{"compound": "RuFe3Si4", "space_group": "R3", "system": "-1% biaxial strain in the (0001) plane", "method": "PBEsol", "strain perpendicular to the (0001) plane [%]": 0.648}
{"compound": "rhombohedral double perovskite Ba₂BiTaO₆", "system": "-0.8% biaxial strain in the (0001) plane", "method": "PBEsol", "strain perpendicular to the (0001) plane [%]": 0.873}
{"compound": "LaY₃O₆", "space_group": "R3, No. 146", "system": "-0.5% biaxial strain in the (0001) plane", "method": "PBEsol", "strain perpendicular to the (0001) plane [%]": 0.578}
{"compound": "ScInN₂", "space_group": "R3̄m, No. 166", "system": "+3.6% biaxial strain in the (0001) plane", "method": "PBEsol", "strain perpendicular to the (0001) plane [%]": -2.027}
{"compound": "La₂Ru₆SiGe₃", "space_group": "P6̄m2, No. 187", "system": "-3.6% biaxial strain in the (0001) plane", "method": "PBEsol", "strain perpendicular to the (0001) plane [%]": 3.363}
{"compound": "Ta₄Nb₃C₇", "space_group": "R3̄m, No. 166", "system": "+1.5% biaxial strain in the (0001) plane", "method": "PBEsol", "strain perpendicular to the (0001) plane [%]": -1.094}
{"compound": "InCo₃BiS₂", "space_group": "R3̄m, No. 166", "system": "-1.5% biaxial strain in the (0001) plane", "method": "PBEsol", "strain perpendicular to the (0001) plane [%]": 0.899}
{"compound": "α-quartz silicon dioxide", "space_group": "P3₂21, No. 154", "system": "-2.4% biaxial strain in the (0001) plane", "method": "PBEsol", "strain perpendicular to the (0001) plane [%]": 0.470}
{"compound": "Pt₃Se₄Te₂", "space_group": "P3̄m1, No. 164", "system": "+1.5% biaxial strain in the (0001) plane", "method": "PBE+D3(BJ)", "strain perpendicular to the (0001) plane [%]": -1.929}
{"compound": "WTiSe₂Te₂", "space_group": "P6̄m2, No. 187", "system": "+0.5% biaxial strain in the (0001) plane", "method": "rev-vdW-DF2", "strain perpendicular to the (0001) plane [%]": -0.383}
{"compound": "Cu₆Ir₃Pt", "space_group": "P6̄m2, No. 187", "system": "+2.4% biaxial strain in the (0001) plane", "method": "PBEsol", "strain perpendicular to the (0001) plane [%]": -1.908}
{"compound": "wurtzite aluminium antimonide", "space_group": "P6₃mc, No. 186", "system": "+1.5% biaxial strain in the (0001) plane", "method": "PBEsol", "strain perpendicular to the (0001) plane [%]": -0.713}